First-principles data

compound, case, theory, remark, result
Si0.5Ge0.5(100)-(2×1):H surface (one H on each dimer atom) with 6.5 O per nm² then adsorbed, 1.23 nm² slab cell, r2SCAN+rVV10, "a rebuilt layer, which a real surface needn't reach; one random arrangement of the alloy", "mean Bader charge (added O bonded to 2 Si, with at least one of those over 0.6 Å above it) -1.69 e; mean O-Si bond length (added O bonded to 2 Si, with at least one of those over 0.6 Å above it) 1.631 Å"
"InP (110) surface, bare before adsorption, with 4.1 × 10¹⁴ O atoms/cm² adsorbed", 1.47 nm² slab cell, r2SCAN+rVV10, "a rebuilt layer, which a real surface needn't reach", mean Bader charge (added O bonded to 1 In and 1 P) -1.51 e; mean O-In bond length (added O bonded to 1 In and 1 P) 2.214 Å; mean O-P bond length (added O bonded to 1 In and 1 P) 1.508 Å
"O-covered Au(111) at a coverage of 6.9 O atoms/nm², starting from the clean surface", 0.87 nm² slab cell, r2SCAN+rVV10, "a rebuilt layer, which a real surface needn't reach", mean Bader charge (added O bonded to 3 Au) -0.82 e; mean O-Au bond length (added O bonded to 3 Au) 2.064 Å